Calculated properties

[PBE+D3(BJ)] YBiO2Te (space group I4mm, no. 107), +0.8% [100] uniaxial strain: unit cell dimension c = 12.44 angstrom, density ρ = 7.822 g/cm^3, average nearest-neighbor distance = 2.494 angstrom, min. Te–1NN distance = 3.376 angstrom, longest center-to-vertex distance in the Te coordination polyhedron = 4.325 angstrom, mean transverse strain ε_trans = -0.222 %
[PBE] Ge3Sn (space group R3m), -1.5% uniaxial strain along [11-20]: unit cell dimension c = 20.85 angstrom, density ρ = 5.227 g/cm^3, average nearest-neighbor distance = 2.541 angstrom, min. Ge–1NN distance = 2.494 angstrom, longest center-to-vertex distance in the Ge coordination polyhedron = 2.686 angstrom, mean transverse strain ε_trans = 0.345 %
[PBE] ordered Ta0.5Nb0.5Co3 (space group P4/mmm, no. 123), +1.2% equibiaxial strain in (100): unit cell dimension c = 7.350 angstrom, density ρ = 10.74 g/cm^3, average nearest-neighbor distance = 2.568 angstrom, min. Ta–1NN distance = 2.569 angstrom, longest center-to-vertex distance in the Ta coordination polyhedron = 2.599 angstrom, (100) out-of-plane strain = -1.124 %
[PBEsol] V3Al3N8 (space group P-6, no. 174), +1.6% [1-100] uniaxial strain: unit cell dimension c = 3.107 angstrom, density ρ = 3.295 g/cm^3, average nearest-neighbor distance = 1.778 angstrom, min. N–1NN distance = 1.729 angstrom, longest center-to-vertex distance in the N coordination polyhedron = 1.936 angstrom, mean transverse strain ε_trans = -0.616 %